{"compound": "K2Ag4S3", "space_group": "C2/m", "system": "neutral Ag vacancy", "method": "r2SCAN", "change in net magnetic moment per vacancy [Bohr magnetons]": 0.00}
{"compound": "orthorhombic SrCa3Ag4 intermetallic", "space_group": "Pmm2", "system": "neutral calcium monovacancy", "method": "r2SCAN", "change in net magnetic moment per vacancy [Bohr magnetons]": 0.00}